Calculations on Ag$_2$MnSO$_6$ (R3) with SevenNet-0+D3(BJ) (machine-learned potential) yield a bulk modulus of 114 GPa.

Calculations on MgHgMn$_2$Te$_4$ (R3m) with r2SCAN meta-GGA (remark: not the ground state) yield a bulk modulus of 40 GPa.

With rVV10, we obtain for C6H4BCl3N2S (C2/m) a bulk modulus of 14 GPa.

With DFT-LDA, we obtain for TePCl (P3m1) a bulk modulus of 40 GPa.

Calculations on Ru$_3$Cu (Pmm2) with DFT (PBEsol) yield a bulk modulus of 295 GPa.

With DFT (PBEsol), we obtain for CsNaInBi (R3m) a bulk modulus of 14 GPa.

Calculations on Zr$_4$CrAlN$_2$ (P$\bar{6}$m2) with MACE-MPA-0 (machine-learned potential) yield a bulk modulus of 94 GPa.

Calculations on BaSrAg$_2$BiSb (Imm2) with SevenNet-0 (machine-learned potential) yield a bulk modulus of 36 GPa.